crystal; space group; functional; magnetic moment [μB per atom]
BeLu2O4; Pnma, no. 62; r²SCAN; 0.00